Computed values

## Mo(NH)I<sub>2</sub>(ads) on β-Mo<sub>2</sub>N(001) (Mo/N-term.)
optB88-vdW//rev-vdW-DF2 results
remark: the same calculation in rev-vdW-DF2 missed its lab check; the program warned about an electronic state; some starts fell apart, so it may be short-lived
E<sub>form</sub> using solid Mo and HI, NH<sub>3</sub> and H<sub>2</sub> gases as references: -4.27 eV

## N atom adsorbed on the Rh(211) surface
RPBE//rev-vdW-DF2 results
remark: the same calculation in rev-vdW-DF2 missed its lab check
E<sub>f</sub> (vs. NH<sub>3</sub>(g), H<sub>2</sub>(g)): 0.58 eV

## RuH(PF<sub>2</sub>)<sub>2</sub>(PF<sub>3</sub>)<sub>2</sub> on Ru(0001)
optB88-vdW//rev-vdW-DF2 results
remark: the same calculation in rev-vdW-DF2 missed its lab check; a bond is so stretched that an adsorbate may be little more than its pieces; some starts fell apart, so it may be short-lived
E<sub>form</sub> using solid Ru and HF, PH<sub>3</sub> and H<sub>2</sub> gases as references: -11.39 eV

## interstitial H in amorphous In-Ga-Zn oxide (In:Ga:Zn = 3:1:2), mean over 6 sites with 3 In around the hydroxyl's O, Fermi level at the conduction band minimum, against ½H2
DFT-HSE06 results
remark: a learned potential made the glass; not checked against measurements
defect formation energy, q = +1: -0.99 eV

## CH3CCHC(CH2)O adsorbed on Ni/Si-terminated NiSi(111)
RPBE//rev-vdW-DF2 results
remark: the same calculation in rev-vdW-DF2 missed its lab check
formation energy (gas-phase references: CH<sub>4</sub>, H<sub>2</sub>O, H<sub>2</sub>): 6.09 eV

## AlH(N(CH<sub>3</sub>)<sub>3</sub>) adsorbed on Al/Co-terminated CoAl(110)
rev-vdW-DF2 results
remark: this method missed its lab check
E<sub>form</sub> using solid Al and CH<sub>4</sub>, NH<sub>3</sub> and H<sub>2</sub> gases as references: 0.11 eV

## interstitial H in amorphous In-Ga-Zn oxide (In:Ga:Zn = 2:1:1), mean over 8 sites with 3 In around the hydroxyl's O, Fermi level at the conduction band minimum, against ½H2
DFT-HSE06 results
remark: a learned potential made the glass; not checked against measurements
defect formation energy, q = +1: -0.78 eV

## F on O's site in amorphous In-Zn oxide (In:Zn = 2:1), at an O site originally bonded to In at 2.07 Å, In at 2.15 Å, In at 2.23 Å, In at 2.52 Å, Fermi level at the conduction band minimum, against ½F2 and ½O2
DD-PBE0 results
remark: a learned potential made the glass; not checked against measurements; one site in one model
defect formation energy, q = +1: -1.25 eV

## nitrogen incorporated in place of oxygen in an amorphous oxide of In, Ga and Zn in the atomic ratio 5:1:6, oxygen position formerly bound to zinc at 1.94, 1.97 and 2.03 Å and indium at 2.10 Å, Fermi level at the bottom of the conduction band, relative to half a molecule each of N<sub>2</sub> and O<sub>2</sub>
HSE06 (relaxed in HSE06) results
remark: a learned potential made the glass; not checked against measurements, and a related check on crystals missed; one site in one model
defect formation energy, q = +1: 5.39 eV
defect formation energy, q = 0: 4.95 eV
defect formation energy, q = -1: 4.51 eV

## H adatom on the Mo(110) surface with an initial (CH<sub>3</sub>)<sub>3</sub>CN areal density of 1.7 nm⁻², in-plane cell area 1.75 nm²
optB88-vdW//rev-vdW-DF2 results
remark: the same calculation in rev-vdW-DF2 missed its lab check on clean surfaces
reaction energy of formation from gaseous H<sub>2</sub>: -0.73 eV

## chlorine interstitial defect in a-Ga-Zn-O, Ga/Zn = 2/1, at a site where it rests at charge -1 as a chloride ion, with Cl bonded to Zn at 2.22 Å, Fermi level at the conduction band minimum, against ½Cl2
HSE06 (relaxed in HSE06) results
remark: a learned potential made the glass; not checked against measurements; one site in one model
defect formation energy, q = -1: -1.22 eV

## V_O near an interface of Hf<sub>0.5</sub>Zr<sub>0.5</sub>O<sub>2</sub>/SiO<sub>2</sub>/Si(001), 0.4 Å into the amorphous SiO2 from interface 3, the second interface of SiO2 with Hf0.5Zr0.5O2, at a site bonded to 1 Hf + 1 Si + 1 Zr, Fermi level at the VBM of Si, against O2 molecules
DFT-HSE06 results
remark: one site in one model; not checked against measurements
formation energy (q = 0): 5.49 eV

## chlorine incorporated in place of oxygen in an amorphous oxide of In, Ga and Zn in the atomic ratio 2:1:2, E<sub>F</sub> = E<sub>CBM</sub>, chemical potentials from ½Cl<sub>2</sub> and ½O<sub>2</sub>, O site with bonds of 1.94 Å to Ga, 1.98 and 1.99 Å to Zn and 2.22 Å to In before substitution
HSE06 (relaxed in HSE06) results
remark: a learned potential made the glass; not checked against measurements; one site in one model
defect formation energy, q = +1: 2.09 eV

## interstitial F in amorphous In-Ga oxide (In:Ga = 1:2), at a site where it rests at charge -1 as a fluoride ion, with F bonded to Ga at 1.95 Å, In at 2.11 Å, Fermi level at the conduction band minimum, against ½F2
DD-PBE0 results
remark: a learned potential made the glass; not checked against measurements; one site in one model
defect formation energy, q = -1: -4.12 eV

## nitrogen vacancy (V_N) in the vicinity of the Si<sub>3</sub>N<sub>4</sub>/Si(001) interface, 2.1 Å into the a-Si<sub>3</sub>N<sub>4</sub> layer from interface 1, bonded to 3 Si, E<sub>F</sub> at E<sub>V</sub>(Si), reference: N<sub>2</sub> molecules
HISS results
remark: one site in one model; not checked against measurements
formation energy (q = +1): 3.48 eV
formation energy (q = 0): 4.21 eV
formation energy (q = -1): 5.91 eV

## Pt(CH3)(CO)2 adsorbed on Si-terminated PtSi(011) (axes b < a < c)
rev-vdW-DF2 results
remark: this method missed its lab check
E<sub>form</sub> using solid Pt and CH<sub>4</sub>, H<sub>2</sub>O and H<sub>2</sub> gases as references: 4.08 eV

## CH2C(O)CHNCH adsorbed on Cu(111)
rev-vdW-DF2 results
remark: this method missed its lab check
energy of formation from CH<sub>4</sub>(g), NH<sub>3</sub>(g), H<sub>2</sub>O(g) and H<sub>2</sub>(g): 6.82 eV

## WO adsorbed on the Si-terminated (112) surface of tetragonal WSi<sub>2</sub>
optB88-vdW//rev-vdW-DF2 results
remark: the same calculation in rev-vdW-DF2 missed its lab check
energy of formation from W(s), H<sub>2</sub>O(g) and H<sub>2</sub>(g): -0.51 eV

## Al-terminated Al<sub>3</sub>Ta(110) surface with adsorbed Al(N(CH<sub>3</sub>)<sub>2</sub>)F
rev-vdW-DF2 results
remark: this method missed its lab check
ΔE<sub>f</sub> (vs. Al(s), CH<sub>4</sub>(g), NH<sub>3</sub>(g), HF(g), H<sub>2</sub>(g)): -1.26 eV

## nitrogen substituting for oxygen in amorphous In<sub>2</sub>O<sub>3</sub>, O site initially coordinated by four In (2.09, 2.14, 2.21, 2.27 Å), Fermi level at the CBM, chemical potentials from ½N<sub>2</sub> and ½O<sub>2</sub>
DFT-HSE06 results
remark: a learned potential made the glass; not checked against measurements, and a related check on crystals missed; a single hole may be bound too weakly; one site in one model
defect formation energy, q = 0: 5.18 eV

## interstitial O in amorphous Ga-Zn oxide (Ga:Zn = 1:2), at a site where it rests at charge 0 as a peroxide ion, with O bonded to Ga at 1.90 Å, Zn at 2.08 Å, and O bonded to Zn at 1.92 Å, Zn at 1.98 Å, Fermi level at the conduction band minimum, against ½O2
DFT-r2SCAN results
remark: a learned potential made the glass; not checked against measurements, and a related check on crystals missed; a single hole may be bound too weakly; one site in one model; a lower form of another sort isn't counted
defect formation energy, q = -1: -0.23 eV

## Si(CH3)2(OC(CH3)(CHC(CH3)(O))) adsorbed on Ir(111)
r2SCAN+rVV10//rev-vdW-DF2 results
remark: the same calculation in rev-vdW-DF2 missed its lab check
energy of formation from CH<sub>4</sub>(g), H<sub>2</sub>O(g), SiH<sub>4</sub>(g) and H<sub>2</sub>(g): 2.65 eV

## Al(CH3CH(CH2)CH3)(acac) adsorbed on Al/Ni-terminated NiAl(110), acac: acetylacetonate
optB88-vdW//rev-vdW-DF2 results
remark: the same calculation in rev-vdW-DF2 missed its lab check
E<sub>form</sub> using solid Al and CH<sub>4</sub>, H<sub>2</sub>O and H<sub>2</sub> gases as references: 4.11 eV

## adsorbed CHCHCHCCH on Al-terminated θ-CuAl<sub>2</sub>(001)
r2SCAN+rVV10//rev-vdW-DF2 results
remark: the same calculation in rev-vdW-DF2 missed its lab check
E<sub>f</sub> (vs. CH<sub>4</sub>(g), H<sub>2</sub>(g)): 5.99 eV

## TaCp(CO)3 adsorbed on Si-terminated TaSi2(10-12)
rev-vdW-DF2 results
remark: this method missed its lab check; the surface itself rearranges
E<sub>form</sub> using solid Ta and CH<sub>4</sub>, H<sub>2</sub>O and H<sub>2</sub> gases as references: 8.76 eV

## SiH3SiHSiH3 adsorbed on Si-terminated MnP-type RhSi(011) (axes b < a < c)
rev-vdW-DF2 results
remark: this method missed its lab check; an adsorbate has partly split
E<sub>f</sub> (vs. SiH<sub>4</sub>(g), H<sub>2</sub>(g)): -1.84 eV

## Cl on O's site in amorphous In-Ga-Zn oxide (In:Ga:Zn = 1:3:6), at an O site originally bonded to Ga at 1.83 Å, Zn at 1.94 Å, Zn at 1.94 Å, Zn at 2.40 Å, Fermi level at the conduction band minimum, against ½Cl2 and ½O2
HISS results
remark: a learned potential made the glass; not checked against measurements; one site in one model
defect formation energy, q = +1: 2.84 eV

## hydrogen interstitial defect in a-Ga-Zn-O, Ga/Zn = 5/1, mean over sites, E<sub>F</sub> = E<sub>c</sub>, versus ½H<sub>2</sub>
DFT-r2SCAN results
remark: a learned potential made the glass; not checked against measurements; some of its traps are shallow in r2SCAN, and may ionise in a larger cell
defect formation energy, q = -1: 0.62 eV

## interstitial O in a non-crystalline In-Ga-Zn mixed oxide (In:Ga:Zn = 10:1:1 by moles of metal), at a site where it rests at charge 0 as a peroxide ion, with O bonded to In at 2.28 Å, In at 2.28 Å, and O bonded to Ga at 1.92 Å, In at 2.23 Å, In at 2.60 Å, Fermi level at the conduction band minimum, against ½O2
DFT-HSE06 results
remark: a learned potential made the glass; not checked against measurements, and a related check on crystals missed; one site in one model
defect formation energy, q = 0: 1.01 eV

## nitrogen incorporated in place of oxygen in an amorphous oxide of In, Ga and Zn in the atomic ratio 1:3:2, oxygen position formerly bound to gallium at 1.86, 1.87 and 2.19 Å and indium at 2.30 Å, Fermi level at the bottom of the conduction band, relative to half a molecule each of N<sub>2</sub> and O<sub>2</sub>
DFT-HSE06 results
remark: a learned potential made the glass; not checked against measurements, and a related check on crystals missed; one site in one model; includes a lasting rearrangement of the glass
defect formation energy, q = +1: 5.62 eV

## TaH<sub>2</sub>(ads) on nitrogen-terminated ε-TaN(10-11)
optB88-vdW//rev-vdW-DF2 results
remark: the same calculation in rev-vdW-DF2 missed its lab check
formation energy relative to Ta(s) and H<sub>2</sub>(g): -0.54 eV

## Ir(CH<sub>2</sub>CHCH<sub>2</sub>)(CH<sub>2</sub>CHCH) adsorbed on Si-terminated IrSi(011) (axes b < a < c)
rev-vdW-DF2 results
remark: this method missed its lab check
energy of formation from Ir(s), CH<sub>4</sub>(g) and H<sub>2</sub>(g): 5.10 eV